Calculated properties

HSE06 on r2SCAN+rVV10 geometries gives LaScO<sub>3</sub> (perovskite) (epitaxial (001) film, -3% in-plane biaxial strain, P21/m symmetry) (remark: not checked against measurements) a calculated band gap of 5.84 eV. HSE06 on r2SCAN+rVV10 geometries predicts that a 4-layer stack of WS2 in AbA BaB AbA BaB stacking (sites lettered from the bottom, anions in capitals) (remark: not checked against measurements) has a calculated band gap of 1.74 eV.